Task: estimate the r2SCAN+U+rVV10 result for Ge2VF8 (P-1).
Answer: nearest neighbours (V–F) 1.75 Å and nearest neighbours (Ge–F) 1.80 Å

Q: What does DFT (r2SCAN) give for CaMg4Pd2 (P4_2/mnm)?
A: The nearest neighbours (Mg–Pd) is 2.72 Å and the nearest neighbours (Ca–Pd) is 3.09 Å.

Task: estimate the DFT (r2SCAN) result for Cs3KOs2O8 (P-3m1).
Answer: nearest neighbours (Os–O) 1.77 Å, nearest neighbours (K–O) 2.69 Å and nearest neighbours (Cs–O) 2.90 Å

Q: What does DFT (r2SCAN) give for K2ZrGe2O7 (C2/c)?
A: The nearest neighbours (Ge–O) is 1.73 Å, the nearest neighbours (Zr–O) is 2.08 Å and the nearest neighbours (K–O) is 2.69 Å.